Within HISS, the (101̄0) surface of MAX-phase GaMo₂C (t_film = 13.1 Å) is found to have a work function of 3.99 eV.
Within r²SCAN, the (112̄0) surface of MgBaAsH in P3m1 (t_film = 9.0 Å) is found to have a surface formation energy of 0.75 J/m2.